Calculated properties

crystal; system; functional; remark; D_0 [eV]
reaction SeH(NiPr₂)(g) → Se(NiPr₂)(g) + H(g); -; r2SCAN-D4//ωB97X-D3(BJ); not checked against measurements; 2.47
gas-phase dissociation P(OH)(OiPr)2 → P(OH)(OiPr) + OiPr; -; B2GP-PLYP-D3(BJ)//ωB97X-D3(BJ); not checked against measurements; 4.03
gas-phase dissociation ScCp2Br → ScCpBr + Cp; -; B2GP-PLYP-D3(BJ)//ωB97X-D3(BJ); not checked against measurements; 4.44
homolysis of the LaCl₂(py)–Cl bond in gas-phase LaCl₃(py); py: pyridine; PBE0-D3(BJ)//ωB97X-D3(BJ); not checked against measurements; 5.00
the gas-phase dissociation S(NMe2)2 → S(NMe2) + NMe2; -; ωB97M-V//ωB97X-D3(BJ); not checked against measurements; 2.07
gas-phase dissociation W(CO)5(PMe3) → W(CO)5 + PMe3; -; ωB97M-V//ωB97X-D3(BJ); not checked against measurements; 2.27
gas-phase dissociation Nb(O)H(OiPr)2 → Nb(O)H(OiPr) + OiPr; -; r2SCAN-D4//ωB97X-D3(BJ); not checked against measurements; 4.85
Pt(CO)₂(py) → Pt(CO)₂ + py in the gas phase; py: pyridine; ωB97M-V//ωB97X-D3(BJ); not checked against measurements; 0.57
the gas-phase dissociation HfF4(PH3) → HfF3(PH3) + F; -; CCSD(T)//ωB97X-D3(BJ); not checked against measurements; 7.04
gas-phase dissociation CrO2(OiPr)2 → CrO(OiPr)2 + O; -; PBE0-D3(BJ)//ωB97X-D3(BJ); "not checked against measurements; the double hybrid and the other functionals disagree"; 4.20
dissociation of gaseous Cr(C₆H₆)(CO)₂ into Cr(C₆H₆)(CO) and CO; -; B2GP-PLYP-D3(BJ)//ωB97X-D3(BJ); "not checked against measurements; a ground state's spin is unsure; spin-contaminated"; 1.57
gas-phase dissociation Sc(SMe)3 → Sc(SMe)2 + SMe; -; r2SCAN-D4//ωB97X-D3(BJ); not checked against measurements; 3.77